DFT results

| compound | space group | theory | remark | mixing energy relative to NbNi2Si2 and NbCo2Si2 in the I4/mmm structure [meV/atom] |
|---|---|---|---|---|
| NbCoNiSi2 | F222, #22 | vdW-DF-C09 | doubtful: it includes the strain energy of another functional's geometry | 11.94 |